First-principles data

crystal & symmetry & system & method & remark & result \\
\hline
silanol-terminated SiO$_2$ (α-cristobalite, (101) face) with 4.9 single ≡Si–OH sites per nm² & - & N atom (in C4H13N2OV; bonded to 2 C and V; one of 2 alike) of the adsorbed product of the step O-V(NMe2)3* + H2O → O-V(NMe2)2(OH)* + HNMe2 (earlier: V(NMe2)4 binds at O-H and loses NMe2 as HNMe2), coverage 0.61 per nm² & r²SCAN on r²SCAN+rVV10 geometries & the product may have lower forms & ground-state q$_{Bader}$(N) -1.19 e; Bader charge of N with the core hole (hole charge included) -1.15 e; core-hole-induced increase in the adsorbate's Bader electron count (overestimates CT) 0.16 \\
alpha-SnO & P4/nmm, #129 & (F$_\text{O}$ + N$_\text{O}$) complex, charge 0, atom: N with 4 Sn at 2.16 to 2.20 Å, 1 F at 2.75 Å and 3 O at 2.78 Å, part of the defect & r2SCAN & - & N Bader charge q (ground state) -1.57 e \\
(10$\bar{1}$0)-oriented GaN whose outermost Ga atoms each carry one NH$_2$ and whose outermost N atoms each carry one H & - & surface N atom (bonded to 2 H and Ga, and to Ga of the adsorbate; donating 2 H bonds to N; level with the adsorbate-free surface's top heavy atom) beside the adsorbed product of the step N-GaMe2* + NH3 → N-GaMe(NH2)* + CH4 (earlier: GaMe3 binds at N-H and loses Me as CH4), coverage 1.01 per nm² & r²SCAN on r²SCAN+rVV10 geometries & the product may have lower forms & ground-state q$_{Bader}$(N) -1.44 e; Bader charge of N with the core hole (hole charge included) -1.36 e \\
(10$\bar{1}$0)-oriented AlN whose outermost Al atoms each carry one NH$_2$ and whose outermost N atoms each carry one H & - & surface N atom (bonded to 2 H and Al, and to Si of the adsorbate; 0.1 Å above the adsorbate-free surface's top heavy atom; one of 2 alike) beside intact adsorbed SiCl4, coverage 1.08 per nm² & r²SCAN on r²SCAN+rVV10 geometries & - & ground-state q$_{Bader}$(N) -1.64 e; Bader charge of N with the core hole (hole charge included) -1.47 e \\
(0001)-oriented β-Si$_3$N$_4$ with surface concentrations of 6.0 × 10¹⁴ OH/cm² and 6.0 × 10¹⁴ NH/cm² & - & N atom (in C12H33HfN4; bonded to H, 2 C and Hf) of reacted Hf(NEtMe)4 (turned into C12H33HfN4 (with H from the slab, on O)), coverage 0.67 per nm² & r²SCAN on r²SCAN+rVV10 geometries & the surface is metastable, as it has a lower form; other products may be lower & ground-state q$_{Bader}$(N) -1.20 e; Bader charge of N with the core hole (hole charge included) -1.21 e; core-hole-induced increase in the adsorbate's Bader electron count (overestimates CT) 0.09 \\
adsorbate-free (111) surface of CoSi$_2$ with Si/Co/Si as its top three atomic layers & - & N atom (bonded to H, N and C) of intact adsorbed benzotriazole, coverage 0.91 per nm² & r²SCAN on r²SCAN+rVV10 geometries & - & ground-state q$_{Bader}$(N) -0.86 e; Bader charge of N with the core hole (hole charge included) -0.99 e; core-hole-induced increase in the adsorbate's Bader electron count (overestimates CT) 0.87 \\
bare (010) β-Ga$_2$O$_3$ & - & N atom (in C6H18HfN3; bonded to 2 C and Hf) of the adsorbed product of the step Hf(NMe2)4 → Hf(NMe2)3* + NMe2*, coverage 0.73 per nm² & r²SCAN on r²SCAN+rVV10 geometries & the surface is metastable, as it has a lower form; the product may have lower forms & ground-state q$_{Bader}$(N) -1.31 e; Bader charge of N with the core hole (hole charge included) -1.20 e; core-hole-induced increase in the adsorbate's Bader electron count (overestimates CT) 0.24 \\
Cl-terminated Si$_{0.5}$Ge$_{0.5}$(100)-(2×1) (one Cl per dimer atom) & - & N atom (in FN; bonded to F, and to Si and Ge of the surface) of reacted NF3 (split into FN (on Ge and Si), F (on Si) and F (on Ge)), coverage 0.82 per nm² & r²SCAN on r²SCAN+rVV10 geometries & one random arrangement of the alloy; other products may be lower; less sure, as electrons probably drifted into a level that the hole pulls down & Bader charge of N with the core hole (hole charge included) -0.85 e; core-hole-induced increase in the adsorbate's Bader electron count (overestimates CT) 0.63 \\
bare NiSi(010), in the setting Pnma, whose b is the shortest axis & - & N atom (bonded to 2 C and Ta) of intact adsorbed Ta(NtBu)(NEt2)3, coverage 0.44 per nm² & r²SCAN on r²SCAN+rVV10 geometries & the thin slab distorts; the surface is metastable, as it has a lower form & ground-state q$_{Bader}$(N) -1.24 e; Bader charge of N with the core hole (hole charge included) -1.18 e; core-hole-induced increase in the adsorbate's Bader electron count (overestimates CT) 0.47 \\
h-BN & - & (Si$_\text{B}$ + Va$_\text{N}$) complex, at the measured lattice, charge -2, atom: N with 2 B at 1.42 Å and 1 Si at 1.96 Å, 2.0 Å from the defect & r2SCAN & - & N Bader charge q (ground state) -2.20 e; Bader charge difference Δq of N (defective minus pristine crystal) 0.02 e \\
(OH + H)/Ge(100)-(2×1) (one pair per dimer, all OH on one side of the row) & - & N atom (in C9H17N2Zr; bonded to 2 C and Zr; accepting an H bond from O; one of 2 alike) of the adsorbed product of the step O-H* + ZrCp(NMe2)3 → O-Zr(C5H5)(NMe2)2* + HNMe2, coverage 0.78 per nm² & r²SCAN on r²SCAN+rVV10 geometries & the product may have lower forms & ground-state q$_{Bader}$(N) -1.28 e; Bader charge of N with the core hole (hole charge included) -1.22 e; core-hole-induced increase in the adsorbate's Bader electron count (overestimates CT) 0.16; highest minus lowest initial-state N 1s core-level shift (CLS) among like atoms 0.11 eV \\
hydroxylated m-HfO$_2$(001) at a bridging OH coverage of 7.6 nm⁻² & - & N atom (in C8H24N4Ta; bonded to 2 C and Ta, and to Hf of the surface; one of 2 alike) of the adsorbed product of the step O-H* + Ta(NMe2)5 → O-Ta(NMe2)4* + HNMe2, coverage 0.95 per nm² & r²SCAN on r²SCAN+rVV10 geometries & the product may have lower forms & ground-state q$_{Bader}$(N) -1.24 e; Bader charge of N with the core hole (hole charge included) -1.19 e; core-hole-induced increase in the adsorbate's Bader electron count (overestimates CT) 0.22; highest minus lowest initial-state N 1s core-level shift (CLS) among like atoms 0.21 eV \\
NH/TiN(111) (1 ML, bulk-continuation N sites) & - & surface N atom (bonded to H and 3 Ti, and to Zr of the adsorbate; 0.1 Å above the adsorbate-free surface's top heavy atom; one of 2 alike) beside the adsorbed product of the step N-H* + ZrCl4 → N-ZrCl3* + HCl, coverage 1.08 per nm² & r²SCAN on r²SCAN+rVV10 geometries & an idealized termination; the product may have lower forms & ground-state q$_{Bader}$(N) -1.59 e; Bader charge of N with the core hole (hole charge included) -1.40 e \\